First-principles data

Within r²SCAN, Mn at the Σ9 (114)[1-10] symmetric tilt grain boundary in fcc Cu (substituting for Cu 1.0 Å from the boundary plane, one solute atom per 1.08 nm²) (remark: this method missed its lab check) is found to have an energy change on moving the solute from a substitutional site in bulk Cu to the segregation site of -0.02 eV.